1. Se-substituted ZnO (P63mc, O-site dopant fraction 6.25%, dopant concentration 2.6×10²¹ cm⁻³), without spin-orbit coupling, periodic arrangement of neutral dopant atoms, undoped bulk r2SCAN cell dimensions: HSE06 on r2SCAN geometries (remark: not checked against measurements; the valence band edge is ill-defined) computed mean energy of the second-lowest Se p level in the gap (above the valence band edge) 0.780 eV, computed bottom of the second-lowest Se p level in the gap (above the valence band edge) 0.710 eV, computed top of the second-lowest Se p level in the gap (above the valence band edge) 0.960 eV, filling of the second-lowest Se p level in the gap 100 %, share on Se of the second-lowest Se p level in the gap 38 %